DFT results

interstitial fluorine just below the ruthenium (10$\bar{1}$0) surface, the most weakly bound atom of an adsorbed layer of 10.1 F atoms/nm² (7 per cell), with the others left on the surface, most stable site 2.15 to 4.3 Å deep by rev-vdW-DF2 (remark: this method missed its lab check on pure metals) => relative energy vs. surface F 5.71 eV
F at a subsurface interstitial site of the Ni/Si-terminated NiSi(010) surface, axes b < a < c, the most weakly bound atom of an adsorbed layer of 5.2 F atoms/nm² (3 per cell), with the others left on the surface, most stable site 2.15 to 4.3 Å deep by BEEF-vdW on rescaled rev-vdW-DF2 geometries (remark: the same calculation in rev-vdW-DF2 missed its lab check on pure metals) => relative energy vs. surface F 4.23 eV